DFT results

compound; system; method; r_min(Ag–Cu) measured from the solute [angstrom]; Bader partial charge of the Ag impurity atom [e]; V_Voronoi of the Ag solute [Å3]
Ag at the Σ7 (321)[-111] symmetric tilt grain boundary in fcc Cu; most stable site, one solute atom per 0.96 nm²; r²SCAN; 2.57; -0.07; 14.2